Calculated properties

AgInSn in C2/m
functional: GGA-PBEsol
density of states within about 0.2 eV of the Fermi level: 0.448 states/eV per atom